DFT (LDA) gives Bi2Sb4Te9 (space group Cm) a calculated energy band gap of 0.20 eV.
DFT (r2SCAN) gives Ta2ZrC3 (space group P-3m1) a unit-cell parameter a of 3.206 angstrom and a lattice parameter c of 7.871 angstrom.
DFT-PBEsol gives TiSrO3 (space group Pm) a calculated widest band gap in the vicinity of the Fermi level of 1.920 eV and a calculated energy gap between occupied and unoccupied states of 1.920 eV. As measured, TiSrO3 (perovskite) has a band gap of 3.2 eV (indirect, approximate).
PET-OMat-S (machine-learned potential) predicts that a neutral interstitial hydrogen atom (H(i)) in hcp Ti (36-atom cell, μi = μi(pure element)) has a ΔEf of -0.52 eV.
HSE06@PBE predicts that a slab cut parallel to the (010) plane of ZnHg2Te3 (~13 Å thick ({110} of the parent cubic lattice), outermost Te replaced by S) has an E_vac − E_VBM of 5.41 eV.
r2SCAN+D3(BJ) predicts that the (0001) surface plane of BiLi3 (space group P63/mmc) (4.3 Å slab) (remark: doubtful: it includes the strain energy of another functional's geometry) has a surface energy σ of 0.49 J/m2.
DFT-PBE gives the (110) surface plane of gupeiite (Fe3Si) (4.0 Å slab) a work function of 4.67 eV.
hybrid DFT (HSE06) gives the (010) surface plane of Cd5Se2Te3 (space group Cm) (9.1 Å slab) a calculated direct band gap of 2.127 eV.
rVV10 predicts that a nanosheet of SnO (space group Pnma) (3-layer) has an E_vac − E_VBM of 5.15 eV. Measurements on SnO (P4/nmm) find an ionisation energy of 4.65 eV (film, p-type, measured in air, photoelectron spectroscopy in air).
DFT (LDA) gives a sheet of Pt2Se3Te (space group P3m1) (1 layer) a formation energy from the elements of -0.24 eV/atom.
rVV10 predicts that a neutral interstitial hydrogen atom (H(i)) in PdPtSe4 (space group P2/m) (24 atoms per supercell) has a D(E) averaged from about 0.4 eV below to about 0.4 eV above EF of 0.387 states/eV per atom.
MACE-MPA-0 (machine-learned potential) predicts that Al6As2PSb3 (space group P31m) has an arithmetic mean of the Voigt and Reuss shear moduli of 30.40 GPa, a Young's modulus (Voigt–Reuss–Hill average) of 78.93 GPa, a highest zone-center phonon frequency of the computed cell of 376.2 cm^-1 and a ΔE_mix vs. P3m1 Al2AsSb and P3m1 Al2PSb of -3.663 meV/atom.
PBE0@PBE gives the (010) surface plane of TaLaO4 (space group P2/c) (11.3 Å slab) a calculated direct band gap of 6.814 eV.
DFT (r2SCAN) predicts that magnesium on the indium site (MgIn) in InTi2C MAX phase (sublattice concentration 1/8) has a unit-cell parameter a of 3.123 angstrom, a lattice parameter c of 14.24 angstrom, a mean dopant-site bond length (CN = 12) of 3.089 angstrom and a relative change in volume per atom of 0.152 %.
DFT-PBEsol predicts that the (0001) surface plane of hexagonal CrSi2 (4.2 Å slab) has a surface energy σ of 2.15 J/m2.
DFT-PBEsol predicts that the (10-11) surface plane of As3P (space group R-3m) (5.4 Å slab) has a work function of 4.13 eV.
DFT-PBE predicts that the (111) surface plane of Co (space group Fm-3m) (15.9 Å slab) (remark: doubtful) has a surface energy σ of 2.49 J/m2. Experiment gives Co (Fm-3m) a mean surface energy of 1.95 J/m² (solid-vapour, near melting point).
DFT (LDA) predicts that a neutral Zn vacancy (site 1 of 4) in Zn4S3Se (space group P3m1) (32-atom cell, from the pure elements) has a ΔEf of 3.76 eV.
DFT-PBEsol predicts that InGaAsSb (space group R3m) has an average volume per atom of 28.6 A^3/atom.
DFT-PBE gives the (110) surface plane of monoclinic Nb6C5 (13.5 Å slab) a calculated energy band gap of 0.00 eV. When bulk Nb6C5 (phase not stated) is measured, the band gap is 0 eV (a metal, no gap).
DFT-PBEsol predicts that the (010) surface plane of TiVSi2 (space group Cmmm) (6.3 Å slab) has an average distance from each atom to its closest neighbor of 2.511 angstrom, a height difference between the highest and lowest nuclei in the film of 4.258 angstrom and a separation of the closest pair of atoms of 2.488 angstrom.
DFT (LDA) predicts that Mg2SiSe6S (space group R3) (remark: doubtful) has a hole effective mass (harmonic mean over directions) of 0.922 m_0.
DFT (r2SCAN) gives zinc on the aluminum site (ZnAl) (3-fold site) in PbAl5Ba5 (space group P-6m2) (sublattice concentration 1/15) (remark: doubtful: the cells may differ in a second way, such as a distortion that only some of them made, so their differences needn't come from the stated change) a unit-cell parameter a of 6.132 angstrom, a lattice parameter c of 11.13 angstrom, a mean dopant-site bond length (CN = 3) of 2.615 angstrom and a relative change in volume per atom of 0.434 %.
DFT (r2SCAN) gives the (11-20) surface plane of Pb2SSe (space group R-3m) (8.6 Å slab) an electron affinity (EA) of 3.33 eV.
PET-OMAD-S (machine-learned potential) gives Mo3W4 (space group I4/mmm) (remark: without LO-TO splitting) an ω_max(Γ) of 258 cm^-1.
DFT (LDA) predicts that Ti3CuAl2 (space group P2/m) has a net magnetization of 0.00 Bohr magnetons per atom.
DFT-PBEsol predicts that the (100) surface plane of GeSiO4 (space group Pmn21) (8.3 Å slab) has an electron affinity (EA) of 5.72 eV.
r2SCAN+rVV10 predicts that PbSnAg5O6 (space group P312) has a D(E) averaged from about 0.4 eV below to about 0.4 eV above EF of 0.115 states/eV per atom.
DFT (LDA) gives gray selenium (Se) a calculated widest band gap in the vicinity of the Fermi level of 0.356 eV and a calculated energy gap between occupied and unoccupied states of 0.356 eV. When Se (P3221) is measured, the band gap is 1.85 eV (300 K).
PET-OMat-S (machine-learned potential) gives Co4Fe (space group Immm) (remark: without LO-TO splitting) an ω_max(Γ) of 261 cm^-1.
DFT-PBEsol gives AlZnV2 (space group P4/mmm) (remark: doubtful) a mean Fermi speed of 2.766 10⁵ m/s.
DFT-PBEsol gives the (11-20) surface plane of TaTiCN (space group R3m) (9.2 Å slab) a surface energy σ of 3.18 J/m2.